Compound & Symmetry & Case & Functional & Remark & Result \\
\hline
beta-Si3N4 & P63/m & B on Si's site next to a vacancy of N, charge -1, spin 1/2, on the N site with 3 Si at a mean 1.73 Å, about Cs symmetry, nucleus: B with 3 N at 1.47 to 1.50 Å, part of the defect, 3.37 Å from the atom with the most spin & DFT-HSE06 & this charge is never the stable one & ¹¹B nuclear quadrupole coupling eQV_zz/h 3.38 MHz; EFG asymmetry parameter η 0.02; atomic spin population (Voronoi partitioning) 0.011 electrons; local p-channel spin population (PAW-sphere projection) 0.001 electrons \\
NiSi (nickel monosilicide) & Pnma, No. 62 & off-center B on the Ni site & RPBE + defect scattering theory & not checked against measurements & average residual resistivity per at.% over crystal directions, dilute limit 30.6 μΩ cm per at.% \\
BCl2(OH2) → BCl2 + H2O (gas phase) & - & - & r2SCAN-D4//ωB97X-D3(BJ) & not checked against measurements & bond strength (BDE, 0 K) 0.36 eV \\
F in place of one W atom 3.1 Å below the Si-terminated tetragonal WSi2(112) surface & - & F relaxes off the site & r2SCAN+rVV10 on rescaled rev-vdW-DF2 geometries & the same calculation in rev-vdW-DF2 missed its lab check on pure metals & E_f(F_W) vs. HF(g) − 0.5 H2(g) and solid W 3.11 eV; energy of segregation from the corresponding site 5.1 Å deep to this site (negative if favorable) -0.75 eV \\
amorphous In-Ga-Zn oxide (In:Ga:Zn = 1:1:2) & - & O atom (bonded to 1 In and 3 Zn; to 1 In and 2 Zn without the defect; 2.76 Å from the defect) at interstitial H (charge -1; as a hydroxyl; nearest metals Zn at 2.4 Å, Zn at 2.4 Å, Zn at 2.5 Å, Ga at 2.8 Å and In at 3.0 Å) & DFT-r2SCAN & not checked against measurements; a learned potential made the glass; it may ionize in a larger cell; metals trap two of the electrons, and in HSE06 such forms are almost never as stable as charge +1; without the cell's charged background, about 0.2 eV higher per unit of positive charge; with the core hole its sign may differ & O 1s binding energy shift without final-state effects, relative to the O average in the defect-free film -0.65 eV; initial-state O 1s core-level binding energy shift relative to the same atom in the defect-free structure 0.02 eV \\
amorphous InGaZnO4 & - & Zn atom (bonded to 4 O; to 5 O without the defect; 3.55 Å from the defect) at an O vacancy (charge +2; the missing O was bonded to 1 In, 1 Ga and 1 Zn; nearest metals In at 1.7 Å, Zn at 2.1 Å, Zn at 3.0 Å, Ga at 3.1 Å and Ga at 3.4 Å) & DFT-r2SCAN & such values missed their lab check; a learned potential made the glass; includes a lasting rearrangement of the glass & nuclear quadrupole coupling constant C_Q of ⁶⁷Zn -24.4 MHz; EFG asymmetry parameter η 0.07 \\
amorphous SiO2 with 1.4 free OH per nm² & - & etch step (*O)3SiF + HF(g) → (*O)2SiF2 + *OH (HF breaking the Si-O back bond), at the Si that starts bonded to F at 1.58, O at 1.62, O at 1.64 and O at 1.66 Å, whose 1.66 Å bond breaks, 1.45 nm² cell & transition-state theory on RPBE//r2SCAN+rVV10 & r2SCAN+rVV10 missed its lab check on barriers; one patch of a glass that a learned potential made; one site of one small amorphous model; the surface is metastable, as it has a lower form & common logarithm of the rate in s⁻¹ per empty site for crossing the barrier from the gas at 1 Torr and 25 °C -12.2; common logarithm of the rate in s⁻¹ per empty site for crossing the barrier from the gas at 1 Torr and 250 °C -5.9; common logarithm of the rate in s⁻¹ per empty site for crossing the barrier from the gas at 1 Torr and 600 °C -2.5 \\
oxygen vacancy (V_O) in a-Ga2O3 & - & - & r2SCAN + transition-state theory & a learned potential made the glass; not checked against measurements & std. dev. over samples of the defect's diffusion activation energy, q = +2, 100–400 °C 0.25 eV \\